Task: estimate the DD-r2SCAN result for a Hf–H defect pair (Hf(Ga)–H(i)) in beta-Ga2O3 in C2/m (ground-state configuration in each charge state) (remark: not checked against measurements).
Answer: relaxation volume (charge 0) 11.9 Å³, slope of the formation energy with tensile biaxial strain in the (001) plane (charge 0) -253 meV/% and slope of the formation energy with tensile strain under uniaxial stress along [100] (charge 0) -72 meV/%

Task: estimate the DD-r2SCAN result for Ti on B's site in BN in F-43m (in its lowest form at each charge) (remark: not checked against measurements).
Answer: relaxation volume (charge 0) 12.1 Å³, slope of the formation energy with tensile biaxial strain in the (001) plane (charge 0) -488 meV/% and slope of the formation energy with tensile strain under uniaxial stress along [110] (charge 0) -246 meV/%

Q: What does DFT (r2SCAN) give for a N–vacancy defect pair (N(O)–V(O)) in C-type Sc2O3 (ground-state configuration in each charge state) (remark: not checked against measurements)?
A: The relaxation volume (charge -1, Fermi level at the valence band top) is 3.3 Å³, the relaxation volume (charge -1, Fermi level at the conduction band bottom) is 2.0 Å³, the slope of the formation energy with tensile biaxial strain in the (001) plane (charge -1, Fermi level at the valence band top, minimum over orientations) is -53 meV/%, the slope of the formation energy with tensile biaxial strain in the (001) plane (charge -1, Fermi level at the valence band top, maximum over orientations) is -29 meV/%, the slope of the formation energy with tensile strain under uniaxial stress along [110] (charge -1, Fermi level at the valence band top, minimum over orientations) is -28 meV/% and the slope of the formation energy with tensile strain under uniaxial stress along [110] (charge -1, Fermi level at the valence band top, maximum over orientations) is -8 meV/%.

Task: estimate the DD-r2SCAN result for a Bi-for-Sn substitution in rutile SnO2 (ground-state configuration in each charge state) (remark: not checked against measurements).
Answer: relaxation volume (charge +1, Fermi level at the valence band top) 2.6 Å³, relaxation volume (charge +1, Fermi level at the conduction band bottom) 11.2 Å³, slope of the formation energy with tensile biaxial strain in the (001) plane (charge +1, Fermi level at the valence band top) -21 meV/% and slope of the formation energy with tensile strain under uniaxial stress along [100] (charge +1, Fermi level at the valence band top) -4 meV/%